triclinic Sn2Si3GeSe12 [P1]; HSE06; ΔE_f -0.4 eV atom⁻¹
orthorhombic NbPdSi(0 1 0) surface [Pnma], slab thickness = 7.5 Å; PBEsol; electron work function 4.5 eV
orthorhombic Ga2Al2P3As [Cmm2], P(As)⁰ center, 32-atom simulation cell, with respect to the elemental phases; MS-PBEl (remark: doubtful: it includes the strain energy of another functional's geometry); formation energy E_f -0.3 eV
orthorhombic TaIr [Pmma]; HSE06; electronic DOS in a window of about ±0.4 eV centered on the Fermi energy 0.609 states/eV per atom
monoclinic YNiZn3(0 0 1) surface [P2_1/m], slab thickness = 13.0 Å; r²SCAN; electronic DOS in a window of about ±0.2 eV centered on the Fermi energy 0.618 states/eV per atom
Bi2OS2 [Ibam], Sb substituting for Bi, 1 in 12; HSE06; cell parameter a 6.951 Å; b 11.42 Å; unit-cell parameter c 5.748 Å; average of the 2 shortest interatomic distances from the doping site 2.001 Å; relative change in volume per atom 2.141 %
tetragonal Mg5Cd3S8 [P-4], Mg(i)⁰ center, cell size N_atoms = 32; HSE06; maximum change in position of a host atom 1.468 Å
monoclinic Lu2Hf4C3N3 [P2/m]; r²SCAN; average distance from Lu to its 6 nearest neighbors 2.394 Å